Computed values

Compound; Space group; Case; Theory; Remark; Result
beta-Ga2O3; C2/m; Be on Ga's site next to Cl on O's site, charge 0, on the Ga site with 4 O at 1.84 to 1.87 Å and the O site with 3 Ga at 1.84 to 1.94 Å, atom: Be with 3 O at 1.59 to 1.63 Å and 1 Cl at 2.21 Å, part of the defect; r²SCAN ΔSCF; such values missed their lab check, which had only other elements; ΔE_B(Be 1s) relative to Be_Ga (q = -1) 0.56 eV
the gas-phase oxidative addition MoCl4 + H2S → MoH(SH)Cl4; -; -; ωB97M-V//ωB97X-D3(BJ); "this method missed its lab check on activation energies; the saddle lies below the product"; 298 K activation enthalpy for the singlet channel measured from the separated-reactant asymptote 131.5 kJ mol⁻¹